Q: What does r2SCAN give for a (110)-oriented MoCr surface (Pm-3m, No. 221) (slab thickness = 10.5 Å)?
A: The average nearest-neighbor distance is 2.533 Å, the slab thickness d between the centres of the outermost atoms is 8.443 Å and the shortest interatomic distance is 2.464 Å.

Task: estimate the HSE06 result for the (100) surface of AgInSe2 (Pna21) (14.6 Å film).
Answer: average nearest-neighbor distance 2.572 Å, slab thickness d between the centres of the outermost atoms 13.11 Å and shortest interatomic distance 2.507 Å

Task: estimate the PBEsol result for a (110)-oriented MnRhTe surface (F-43m, No. 216) (slab thickness = 4.3 Å).
Answer: average nearest-neighbor distance 2.451 Å, slab thickness d between the centres of the outermost atoms 2.631 Å and shortest interatomic distance 2.372 Å

Task: estimate the PBEsol result for a (001) film of Rh2B (about 8 Å thick, with Pd for the outermost Rh).
Answer: average nearest-neighbor distance 2.040 Å, z<sub>max</sub> − z<sub>min</sub> of the atomic positions 6.312 Å and minimum distance d<sub>min</sub> from a substitution site to any atom in the rest of the slab 2.050 Å

Task: estimate the r2SCAN result for the (110) surface of NbW4 (C2/m) (12.7 Å film).
Answer: average nearest-neighbor distance 2.656 Å, slab thickness d between the centres of the outermost atoms 11.54 Å and shortest interatomic distance 2.553 Å

Task: estimate the r2SCAN result for a (110)-oriented Mg<sub>2</sub>ScPd surface (F-43m, No. 216) (slab thickness = 4.7 Å).
Answer: average nearest-neighbor distance 2.677 Å, slab thickness d between the centres of the outermost atoms 3.245 Å and shortest interatomic distance 2.569 Å

Task: estimate the r2SCAN result for a (11-20)-oriented ordered AlP<sub>0.5</sub>As<sub>0.5</sub> surface (R-3m, No. 166) (slab thickness = 5.4 Å).
Answer: average nearest-neighbor distance 2.454 Å, slab thickness d between the centres of the outermost atoms 4.488 Å and shortest interatomic distance 2.339 Å

Task: estimate the HSE06 result for the (110) surface of CsRbTe3 (Cmc21) (13.7 Å film).
Answer: average nearest-neighbor distance 3.156 Å, slab thickness d between the centres of the outermost atoms 12.89 Å and shortest interatomic distance 2.744 Å

Q: What does PBEsol give for a (001) film of Ti2Co (about 10 Å thick ({100} on the underlying cubic axes), with Zr for the outermost Ti)?
A: The average nearest-neighbor distance is 2.589 Å, the z<sub>max</sub> − z<sub>min</sub> of the atomic positions is 8.090 Å and the minimum distance d<sub>min</sub> from a substitution site to any atom in the rest of the slab is 2.696 Å.

Task: estimate the r2SCAN result for a (110)-oriented CoCuAl<sub>2</sub> surface (Fm-3m, No. 225) (slab thickness = 4.1 Å).
Answer: average nearest-neighbor distance 2.471 Å, slab thickness d between the centres of the outermost atoms 2.075 Å and shortest interatomic distance 2.463 Å

Q: What does PBEsol give for the (100) surface of BaCuCrAs2 (I-4m2) (8.1 Å film)?
A: The average nearest-neighbor distance is 2.560 Å, the slab thickness d between the centres of the outermost atoms is 6.582 Å and the shortest interatomic distance is 2.310 Å.

Task: estimate the r2SCAN result for a (10-10)-oriented Zr<sub>6</sub>CO<sub>2</sub> surface (P-31m, No. 162) (slab thickness = 19.5 Å).
Answer: average nearest-neighbor distance 2.256 Å, slab thickness d between the centres of the outermost atoms 17.79 Å and shortest interatomic distance 2.138 Å